At the HSE06 level, BaAg$_{2}$TiTeS$_{2}$Se (P1, triclinic) (remark: doubtful: it includes the strain energy of another functional's geometry) shows an enthalpy of formation of -1.07 eV/atom.